PET-OMat-S (machine-learned potential) gives FeMn2TiO6 [R3] a bulk modulus K of 154 GPa.
mBEEF gives K₂NaFeBr₆ [Fm3̄m, #225] (remark: not the ground state; doubtful) a harmonic average of the effective mass of holes over crystal directions of 1.354 m_0.